non-crystalline InGaZnO4, In atom (neighbours O at 2.13, 2.17, 2.19, 2.20 and 2.26 Å; H at 1.97 Å; nearest metal Zn at 3.14 Å; 1.97 Å from the defect) at an O vacancy holding one H (charge +1; as H on metal; the missing O was bonded to 3 In and 1 Ga; nearest metals In at 2.1 Å, In at 2.2 Å, Ga at 2.3 Å, In at 2.3 Å and Ga at 3.3 Å) by r2SCAN ΔSCF (remark: not checked against measurements; a learned potential made the glass; without the cell's charged background, about 0.2 eV higher per unit of positive charge) → core-electron binding energy shift ΔCEBE of In 3d from the In mean in the defect-free film 0.07 eV